Task: estimate the r2SCAN result for the (100) TaCo₃ surface (space group I4/mmm) (3.6 Å thick layer).
Answer: surface energy 2.7 J/m2

Q: What does PET-OMat-S (machine-learned potential) give for the (110) CoNi₃ surface (space group P4/mmm) (3.5 Å thick layer)?
A: The surface energy is 2.4 J/m2.